DFT results

Q: What does r2SCAN meta-GGA give for an O vacancy near the interface between amorphous Al2O3 and bixbyite In2O3(001), Al2O3 on top (1.2 Å from interface 1 in a-Al2O3, coordinated by 2 Al and 1 In) (remark: one site in one model; shallow levels aren't counted; a lower structure may be missing)?
A: The stable defect charge q over the entire band gap of bixbyite-type In2O3 is 2 e.